Calculated properties

rev-vdW-DF2 gives the band of the Si-O stretch of OH bonded to Si (mixed with the bend of OH bonded to Si; motion of the slab's own bonds; 6 modes per cell) at the reacting site before the step O-H* + SiMe3(NEt2) → O-SiMe2(NEt2)* + CH4 on SiO₂(101) (α-cristobalite, 4.9 single silanols/nm²) (in-plane cell area of 1.6 nm²) (remark: such values missed their lab check in r2SCAN+rVV10) an ω_harm (intensity-weighted mean) of 895 cm-1. binary-encounter-Bethe (BEB) theory on G0W0 levels//ωB97X-D3(BJ) gives gaseous Ru(allyl)(cod) (name: (allyl)(1,5-cyclooctadiene)ruthenium) (remark: not checked against measurements) an electron-impact ionisation rate coefficient for Maxwellian electrons at kT = 2 eV of 2.4e-15 m³/s, an electron-impact ionisation rate coefficient for Maxwellian electrons at kT = 3 eV of 1.4e-14 m³/s, an electron-impact ionisation rate coefficient for Maxwellian electrons at kT = 5 eV of 7e-14 m³/s and an electron-impact ionisation rate coefficient for Maxwellian electrons at kT = 10 eV of 3.1e-13 m³/s. optB86b-vdW predicts that top-layer SnSSe (S-Sn-Se from the bottom) over bottom-layer GaSe, AbbA CbA stacking (registry given bottom first, anions in caps, strained to a shared lattice constant a) (remark: not checked against measurements) has a VBM relative to the vacuum level above of -5.689 eV and an E_C − E_vac,top of -5.261 eV. PBE0-D3(BJ)/SMD//B3LYP-D4 predicts that the aqueous cleavage of the Si-N bond of Si(NH2)F2-N(SiH3)2 (a cluster model of silicon nitride) by OH⁻ with N(CH3)4⁺ (3 further explicit waters, etchant at 1 mol/L, its parts already together, associative path) (remark: this method missed its lab check; the change with temperature is unreliable; ωB97M-V's Si-N barriers are far below those from measured etch rates) has a log10 of the pseudo-first-order Eyring rate constant per bond in s⁻¹ at 80 °C and 1 mol/L preassociated etchant of 3.0. r²SCAN+rVV10 predicts that the reaction As-As + HCl → As-Cl + H-As of one molecule with one As-As bond in amorphous As2Se3 (at one 2.48 Å bond picked as typical, with the attacked As bonded to 2 Se and 1 As, and the leaving As to 2 Se and 1 As at angles of 97° and 102° to the bond) (remark: a learned potential made the glass) has a ZPE(pre-reaction complex) − ZPE(free molecule) − ZPE(empty glass) of 0.03 eV. HSE06 on r²SCAN+rVV10 geometries predicts that the RP-type layered perovskite Sr₄Hf₃O₁₀ (coherently strained (001) film, biaxial ε_∥ = +2%, P21/c symmetry) (remark: not checked against measurements; the Ruddlesden-Popper cell can't hold tilts that may lower it) has a calculated band gap of 5.5 eV. r2SCAN meta-GGA predicts that a Ga atom (bonded to 4 O; 2.92 Å from the defect) at an O vacancy holding two H (charge 0; as two H on metals; the missing O was bonded to 3 Ga; nearest metals Ga at 2.1 Å, Ga at 2.3 Å, Ga at 2.9 Å, Zn at 3.0 Å and Ga at 3.2 Å) in amorphous 1:4:1 indium-gallium-zinc oxide (remark: not checked against measurements; a learned potential made the glass; includes a lasting rearrangement of the glass; with the core hole its sign may differ) has an initial-state Ga 1s binding energy relative to the average for gallium in the defect-free film of 0.20 eV and a defect-induced initial-state shift in the Ga 1s binding energy of the same atom of 0.08 eV. r2SCAN meta-GGA gives nitrogen substituting for oxygen together with added hydrogen near the amorphous Al₂O₃/amorphous In₃GaZn₂O₈ interface (depth in a-In₃GaZn₂O₈ = 0.1 Å, relative to interface 1) (remark: one site in one model; not checked against measurements) a binding energy E_b referenced to an isolated H atom, positive for a bound state, with the defect charge unchanged at +1 of 3.48 eV, a binding energy E_b referenced to an isolated H atom, positive for a bound state, with the defect charge unchanged at 0 of 4.42 eV and a H binding energy with E_F at the conduction band edge of a-In₃GaZn₂O₈ (free-atom reference, positive = bound) of 4.04 eV. r²SCAN on HSE06 geometries predicts that a Nb–Y defect pair (Nb_Zr–Y_Zr) in monoclinic zirconium dioxide (space group P2₁/c, no. 14) (charge +1, spin 1/2, about C1 symmetry, nucleus: Zr with 7 O at 2.07 to 2.19 Å, 2.19 Å from the atom with the most spin) has a C_Q(⁹¹Zr) of -23.5 MHz and a site spin magnetisation (Voronoi-cell integration) of -0.016 electrons. r²SCAN+rVV10 predicts that a surface O atom (bonded to 3 La, and to C of the adsorbate; 0.4 Å above the adsorbate-free surface's top heavy atom) beside intact adsorbed acetylacetone (enol) on pristine (0001) facet of hexagonal-phase La₂O₃ (adsorption density 0.83 nm⁻²) (remark: at best metastable, as a reacted form is lower) has a minimum O–La bond length of 2.51 angstrom, a largest bonded O–La distance of 2.60 angstrom and a r(O_surf–C_ads) of 1.43 angstrom. PBEsol on r²SCAN+rVV10 geometries gives a vacuum-separated ZrO₂ (001) slab containing 6 cation layers and constructed from the monoclinic structure (space group P21/c) (2×1, bare, 2 Sc for Zr and 1 O vacancy per cell (54 Å²), dopants in the cation layer just beneath the outermost one) (remark: the same calculation in r2SCAN+rVV10 missed its lab check; includes a move of the O vacancy to the surface; the doped film is only metastable with the dopants in the middle; includes a rearrangement of a face with the dopants in the middle) an energy of segregation from the centre of the film (negative if favourable) of -0.264 eV per Sc. harmonic transition-state theory on r²SCAN+rVV10//rev-vdW-DF2 gives the reaction TiCpCl3* → TiCpCl2* + Cl* on Si-terminated C54-TiSi2(111) precovered with 3.3 (Cp) per nm² (in-plane cell area 1.82 nm²) (remark: the same calculation in rev-vdW-DF2 missed its lab check on clean surfaces' barriers; only an estimate, as no saddle converged; may be too fast, as any rise to the separated fragments isn't counted) a log₁₀ of the forward rate constant k_f (s⁻¹) at 200 °C of 2.6, a log₁₀ of the forward rate constant k_f (s⁻¹) at 300 °C of 4.5, a log₁₀ of the forward rate constant k_f (s⁻¹) at 400 °C of 5.8 and a log10 of the reactive uptake coefficient at 300 °C, excluding site blocking by the layer of -7.4. HSE06 hybrid DFT predicts that an Al–Ti defect pair (Al_Zr–Ti_Hf) in ordered Hf₀.₅Zr₀.₅O₂ (space group Pc, no. 7) (polar orthorhombic phase, Hf and Zr in alternate (001) planes, charge -2, spin 1/2, about C1 symmetry, nucleus: Hf with 7 O at 2.02 to 2.31 Å, 3.78 Å from the atom with the most spin) (remark: hardly checked against measurements for such a metal; the isotropic part lacks core polarization) has a Hf-177 isotropic HFCC of 2.82 MHz and an axial part (A∥ − A_iso)/2 of the ¹⁷⁷Hf hyperfine tensor of 0.27 MHz. r²SCAN+rVV10 gives a 6-atom Mn cluster on monolayer 1T-PtSe2 (remark: this method missed its lab check; reactions weren't searched for, so a lower one may exist) an energy of the surface-bond-breaking configuration relative to the lowest-energy intact configuration of -9.24 eV. HSE06 hybrid DFT predicts that a Si–vacancy defect pair (Si_Hf–V_O) in hafnon (hafnium silicate) (ground-state structure at each charge state q) (remark: not checked against measurements) has a ΔE_f (q = +2, E_F = E_VBM) at a hydrostatic volume change ΔV/V_0 = -1.5% of -228 meV, a ΔE_f (q = +2, E_F = E_VBM) at a hydrostatic volume change ΔV/V_0 = +1.5% of 176 meV, a change in defect formation energy at -2% biaxial strain in the (001) plane for charge state +2, with the Fermi level at the VBM of -870 meV, a change in defect formation energy at -1% strain under uniaxial stress along [100] for charge state +2, most favorable orientation, Fermi level at the VBM of -301 meV and a change in defect formation energy at +1% strain under uniaxial stress along [100] for charge state +2, most favorable orientation, Fermi level at the VBM of 34 meV. HSE06 hybrid DFT gives interstitial O near the SiO₂/4H-SiC interfaces on both polar faces (2.2 Å into the 4H-SiC from interface 2, the C face, (000-1), of 4H-SiC against SiO2, bonded to 3 Si at charge +2, bonded to 1 C + 2 Si at charge -2) (remark: one site in one model; involves a charge that breaks a bond of the interface's own; this method missed its lab check) a defect level (0/-2) above E_V of 4H-SiC of 2.97 eV, a thermodynamic charge-transition level ε(0/-2) below the conduction-band minimum of 4H-SiC of 0.16 eV, a (0/-2) charge transition level above the VBM of amorphous SiO₂ of 5.35 eV and an E_c − E(0/-2), amorphous SiO₂ of 2.12 eV. r2SCAN meta-GGA predicts that a Ge dangling bond (backed by two Ge and one O) near the interface of Al2O3 on Ge(001) (0.3 Å into the Ge from interface 2, the lower (001) face of Ge against Al2O3, total charge 0, reaction: Ge-H + HF → Ge-F + H2) (remark: one path at one site in one model; the reactants have a lower arrangement; the products have a lower arrangement; only H's modes are counted; not checked against measurements) has a ZPE(TS) − ZPE(initial state), H isotope of -0.103 eV, a ZPE(TS) − ZPE(initial state), D isotope of -0.073 eV, a ΔE_ZPE,rev (H) of -0.051 eV, a ZPE correction to the reverse activation energy (D) of -0.036 eV, a ZPE correction to the reaction energy (H) of -0.052 eV and a reaction ZPE change, products minus reactants, with D of -0.037 eV. r²SCAN ΔSCF gives N on O's site next to Ti on Hf's site in monoclinic HfO2 (space group P21/c) (charge +3, on the O site with 3 Hf at 2.04 to 2.14 Å, atom: N with 2 O at 1.44 to 1.46 Å, 1 Ti at 1.99 Å and 2 Hf at 2.47 to 2.81 Å, part of the defect) (remark: such values missed their lab check) a N 1s core-level shift with respect to N_O in the -1 charge state of 6.70 eV, an initial-state N 1s binding-energy shift with respect to the N_O defect with charge -1 of 6.28 eV and a final-state relaxation contribution to the N 1s BE shift (reference: N on the O sublattice at charge -1) of 0.42 eV. GGA-PBEsol gives a (001) superlattice of perovskite SrTiO3 and SrZrO3 (1 and 3 cation planes in turn, stress-free, space group Pc, pseudocubic axes a ≤ b, single domain at 0 K and fixed strain) (remark: not checked against measurements; the cell is polar, so this may be a frozen ferroelectric's response; its force constants are noisier than usual; omits the quantum motion that keeps real SrTiO3 non-polar) a mean static dielectric constant ε_0 of 43.3, a cross-plane static dielectric constant κ of 51.2, an a-axis static dielectric constant of 39.3, a static dielectric constant along b of 39.3 and a total (ionic + electronic) dielectric constant in the c direction of 51.2. harmonic transition-state theory on rev-vdW-DF2 gives the bond-breaking step RuF₅* → RuF₄* + F* on zinc-precovered ruthenium (0001), 15.7 Zn nm⁻² (in-plane cell area 1.02 nm²) (remark: this method missed its lab check on clean surfaces' barriers; may be too fast, as any rise to the separated fragments isn't counted) a log10 of the reaction probability per gas-surface collision at 300 °C of 0.0. LAK on r²SCAN geometries predicts that a Ga atom (bonded to 4 O; 3.96 Å from the defect) at an O vacancy holding two H (charge 0; as two H on metals; the missing O was bonded to 3 In and 1 Ga; nearest metals Ga at 1.9 Å, In at 2.3 Å, In at 2.4 Å, In at 2.8 Å and Zn at 3.3 Å) in InGaZnO₄ in a low-density amorphous state at 5.53 g/cm³ (remark: such values missed their lab check; a learned potential made the glass; includes a lasting rearrangement of the glass) has a ⁷¹Ga quadrupole coupling C_Q (eQV_zz/h) of 10.9 MHz. HSE06 hybrid DFT gives a Zr–vacancy defect pair (Zr_Y–V_Y) in cubic yttria (charge -1, spin 1/2, on the Y site with 6 O at a mean 2.28 Å and the Y site with 6 O at a mean 2.28 Å, about C1 symmetry, nucleus: O with 4 Y at 2.26 to 2.37 Å, 2.76 Å from the atom with the most spin) (remark: this charge is never the stable one) a N_p↑ − N_p↓ in the atom's PAW sphere of 0.038 electrons. r2SCAN meta-GGA predicts that C at the Σ3(111)[1-10] coherent twin boundary in fcc Rh (interstitial dopant, areal concentration 3.2×10¹⁸ m⁻²) (remark: the solute's site lies off the boundary plane) has a closest C-Rh approach of 1.99 angstrom, a q_Bader(C solute) of -0.59 e and an increase in normal expansion over the pure, solute-free grain boundary of 0.16 angstrom. ωB97X-D3(BJ) gives the gas-phase protolysis MnCp2 + HCl → MnCpCl + CpH a reacting H-Cl bond distance in reactant 2 of 1.28 angstrom and a H-Cl Mayer BO (reacting bond, reactant 2) of 0.99.